MgO(111) (hydroxylated, initial bridging OH: 13.1 nm⁻², OH replaced by Cl: 3.3 nm⁻²) (0.92 nm² supercell) was studied in r²SCAN+rVV10, where its mean Bader charge before the modification (surface Mg bonded to 1 Cl of the added atoms) equals 1.75 e, its mean Bader charge after the modification (surface Mg bonded to 1 Cl of the added atoms) equals 1.74 e, its mean length of the intact back bonds to O before the modification (surface Mg bonded to 1 Cl of the added atoms) equals 2.068 Å and its mean length of the intact back bonds to O after the modification (surface Mg bonded to 1 Cl of the added atoms) equals 2.048 Å.
O-covered TiN(100) at a coverage of 5.6 O atoms/nm², starting from the clean surface (0.71 nm² supercell) was studied in r²SCAN+rVV10 (remark: a rebuilt layer, which a real surface needn't reach), where its mean Bader charge before the modification (surface Ti bonded to 2 O of the added atoms) equals 1.84 e, its mean Bader charge after the modification (surface Ti bonded to 2 O of the added atoms) equals 2.14 e, its mean length of the intact back bonds to N before the modification (surface Ti bonded to 2 O of the added atoms) equals 2.118 Å and its mean length of the intact back bonds to N after the modification (surface Ti bonded to 2 O of the added atoms) equals 1.914 Å.